First-principles data

C10H5ClF2N2OS (P-1) was studied in r2SCAN+rVV10, where its principal EFG component Vzz at the O site equals -14.4 ×10²¹ V/m², its oxygen electric field gradient (EFG) asymmetry parameter equals 0.15, its O quadrupolar coupling magnitude equals 8.94 MHz, its highest-frequency O NQR line equals 2.67 MHz, its principal EFG component Vzz at the S site equals 17.5 ×10²¹ V/m² and its sulfur electric field gradient (EFG) asymmetry parameter equals 0.73.